DFT results

According to r2SCAN meta-GGA, Fe$_2$Ag$_3$B (P-3m1, no. 164) (remark: the magnetic order is undecided) has a magnetic moment per atom of 0.7 μ_B/atom.